Computed values

Crystal  Symmetry  Case  Theory  Remark  Result
Y4SiPTe2  P2/m  -  DFT (LDA)  -  DOS within ~0.4 eV of EF 0.289 states/eV per atom
V6CrMo4In  Imm2  -  DFT (r2SCAN)  -  average distance between Mo and its 8 nearest neighbours 2.649 angstrom
In2GaAsSb2  P-4m2  neutral indium-on-gallium antisite defect (In_Ga), 24 atoms per supercell  CAM-B3LYP+SOC  -  calculated largest spacing between adjacent energy levels near the Fermi level 1.965 eV; calculated energy separation between the highest filled and lowest empty states 1.965 eV
BaOs4Sb12 skutterudite  -  neutral osmium vacancy (V_Os), vs. pure elements, 34 atoms/cell  hybrid DFT (HSE06)  doubtful: it includes the strain energy of another functional's geometry  ΔEf 1.2 eV